Task: estimate the r²SCAN+SOC result for electrons as charge carriers in Li$_{14}$P$_{2}$O$_{3}$N$_{6}$ in P$\bar{3}$, No. 147.
Answer: peak τ-scaled power factor σS²/τ at 300 K 13 ×10¹⁰ W/(m K² s), peak τ-scaled power factor σS²/τ at 600 K 36 ×10¹⁰ W/(m K² s) and peak τ-scaled power factor σS²/τ at 900 K 53 ×10¹⁰ W/(m K² s)